First-principles data

MnO4Ra2 (Fmm2, no. 42); r2SCAN+rVV10; volume: 15.6 Å³/atom
B2CaO6Sn (R-3, no. 148); DFT-r2SCAN; magnetic moment: 0.00 μB/atom
Au2BaS4Sn (C2221, no. 20); r2SCAN+rVV10; bulk modulus: 38 GPa
I3RbSi (R3m, no. 160); r2SCAN+rVV10; formation energy: -0.74 eV/atom
MgS2Zn (I-42d, no. 122); DFT-r2SCAN; volume: 21.1 Å³/atom
As3BaPd4Rh (Cmcm, no. 63); DFT-PBE; density: 8.61 g/cm³; energy above competing phases: -20 meV/atom; cohesive energy: 4.11 eV/atom; states at Fermi level: 0.54 per eV per atom
FeO6Ra2Ru (R-3m, no. 166); r2SCAN+U; magnetic moment: 0.00 μB/atom
Cs2PtP2 (C2/m); DFT-r2SCAN; formation energy: -0.63 eV/atom